DFT results

(101)-oriented alpha-cristobalite SiO2 with a silanol number of 4.9 OH/nm2 (all single silanols), reaction O-H* + SiH3(NSi2H6) → O-SiH2(NSi2H6)* + H2 (first ligand exchange), cell area 1.63 nm² | HSE06-D3(BJ)//r2SCAN+rVV10 with a CCSD(T) cluster correction (remark: not checked against measurements) | E(pre-reaction complex) − E(surface) − E(gas-phase reactant) -0.64 eV | E(separated products) − E(separated reactants) -1.60 eV | energy of reaction with all products still adsorbed, relative to the isolated reactants -1.46 eV
Si(100)-(2×1), with one NH2 and one H on each dimer, and every NH2 on the same side of the row, reaction N-H* + GaMe3 → N-GaMe2* + CH4 (first ligand exchange), 1.18 nm² cell | HSE06-D3(BJ)//r2SCAN+rVV10 (remark: not checked against measurements) | E(pre-reaction complex) − E(surface) − E(gas-phase reactant) -1.04 eV | E(separated products) − E(separated reactants) -1.45 eV | energy of reaction with all products still adsorbed, relative to the isolated reactants -1.65 eV | gaseous product desorption energy 0.20 eV
amorphous HfO2 (6.7 OH/nm²), etch step HCl(g) → Cl (on 1 Hf) + H (on 1 O) (HCl splitting its H-Cl bond, starting over Hf and O), 1.19 nm² supercell | rev-vdW-DF2//r2SCAN+rVV10 (remark: not checked against measurements; one patch of a glass that a learned potential made) | E_ads of the reactant prior to reaction (more negative = stronger binding) -0.39 eV | reaction energy from the separated reactants to the product -0.97 eV
Ge(100)-(2×1), with one H on each dimer atom, reaction Ge-H* + SiCl4 → Ge-SiCl3* + HCl (ligand exchange on a hydrogen-ended surface), 1.28 nm² cell | RPBE//r2SCAN+rVV10 (remark: not checked against measurements) | adsorption energy before reaction, E(adsorbed) − E(separated) 0.38 eV | energy of reaction between isolated reactants and isolated products 0.67 eV | E(adsorbed products) − E(separated reactants), before desorption 0.94 eV | product desorption energy -0.27 eV
H-covered Si(001)-2×1, reaction SiHCl(g) + H* → SiH2Cl* (insertion in a surface bond) at a surface Ge atom next to Si, 2.36 nm² cell | RPBE//r2SCAN+rVV10 (remark: not checked against measurements) | adsorption energy before reaction, E(adsorbed) − E(separated) -0.18 eV | reaction energy relative to the separated reactants -1.92 eV
amorphous Si3N4 with NH2 and NH surface densities of 4.3 and 4.3 nm⁻², etch step (*N)2SiF2 + H2O(g) → (*N)SiF2(OH) + *NH (H2O breaking the Si-N back bond; once the site has reacted with 1 HF), Si site with initial bond lengths Si-F 1.59, 1.61 Å and Si-N 1.73, 1.75 Å, breaking the 1.73 Å bond, 1.16 nm² cell | r2SCAN+rVV10 (remark: not checked against measurements; one patch of a glass that a learned potential made; one site of one small amorphous model; the surface is metastable, as it has a lower form) | E_ads = E(surface + reactant) − E(surface) − E(reactant) -0.51 eV | energy change on forming the product from the separated reactants at the most favourable site identified -1.16 eV